First-principles data

Q: What does OFR2 give for Sc$_{3}$Pd$_{2}$Al$_{3}$Si (P-62m) (remark: doubtful: it includes the strain energy of another functional's geometry)?
A: The ΔE$_{f}$ is -0.73 eV per atom.

Task: estimate the MACE-MPA-0+D3(BJ) (machine-learned potential) result for Ti$_{6}$Ga$_{2}$Se (Fm-3m).
Answer: ΔE$_{f}$ -0.30 eV per atom

Q: What does HSE06 give for Sn$_{3}$Ge$_{3}$S$_{2}$Te$_{4}$ (Cm) (remark: doubtful: it includes the strain energy of another functional's geometry)?
A: The ΔE$_{f}$ is -0.14 eV per atom.

Q: What does HSE06 give for ThSi2 (P6/mmm) (remark: doubtful: it includes the strain energy of another functional's geometry)?
A: The ΔE$_{f}$ is -0.65 eV per atom.
Experiment gives ThSi2 (P6/mmm) a formation enthalpy of -174.1 kJ/mol (hexagonal, 298 K).

Task: estimate the mBEEF result for Ta$_{5}$Nb$_{2}$Ni$_{6}$ (R-3m) (remark: doubtful: it includes the strain energy of another functional's geometry).
Answer: ΔE$_{f}$ -0.26 eV per atom

Task: estimate the PBEsol result for tetragonal YNbO$_{4}$ (I4$_{1}$/a).
Answer: ΔE$_{f}$ -3.30 eV per atom

Task: estimate the LAK result for Sn$_{5}$Se$_{6}$ (C2/m) (remark: doubtful: it includes the strain energy of another functional's geometry).
Answer: ΔE$_{f}$ -0.28 eV per atom

Task: estimate the PBEsol result for PbBiO$_{2}$F (P2$_{1}$/m).
Answer: ΔE$_{f}$ -1.55 eV per atom

Q: What does HSE06 give for AcBr$_{2}$I (Cmcm)?
A: The ΔE$_{f}$ is -2.20 eV per atom.

Task: estimate the MACE-MPA-0 (machine-learned potential) result for CaCo$_{2}$Sb$_{2}$ (I4/mmm).
Answer: ΔE$_{f}$ -0.31 eV per atom

Task: estimate the PBEsol+D3(BJ) result for Bi2Sb4Se9 (P-1) (remark: doubtful: it includes the strain energy of another functional's geometry).
Answer: ΔE$_{f}$ -0.30 eV per atom

Q: What does MACE-MPA-0 (machine-learned potential) give for Ca$_{3}$EuGe$_{2}$As$_{4}$ (Cm)?
A: The ΔE$_{f}$ is -0.83 eV per atom.